Calculated properties

We ran r2SCAN + Boltzmann transport with a constant mean free path on Pt5TlP (P4/mmm) (r2SCAN structure) (remark: this method missed its lab check; a component's sign depends on the scattering that is assumed) and found that its ordinary weak-field Hall coefficient at 295 K (negative if electron-like) (field along a) is -1.17 ×10⁻¹⁰ m³/C, its ordinary weak-field Hall coefficient at 295 K (negative if electron-like) (field along c) is 19.6 ×10⁻¹⁰ m³/C and its ordinary weak-field Hall coefficient at 295 K (negative if electron-like) (averaged over directions) is 5.75 ×10⁻¹⁰ m³/C.

When hexagonal Mg₂Ni (P6₂22, hexagonal) (relaxed using the r2SCAN functional) is calculated with HSE06 + Boltzmann transport with a constant relaxation time (remark: the same calculation in r2SCAN missed its lab check on Hall coefficients for a constant mean free path; the mean Hall coefficient's sign depends on the scattering that is assumed), the ordinary weak-field Hall coefficient at 295 K (negative if electron-like) (field along a) is 1.31 ×10⁻¹⁰ m³/C, the ordinary weak-field Hall coefficient at 295 K (negative if electron-like) (field along c) is 0.346 ×10⁻¹⁰ m³/C and the ordinary weak-field Hall coefficient at 295 K (negative if electron-like) (averaged over directions) is 0.986 ×10⁻¹⁰ m³/C.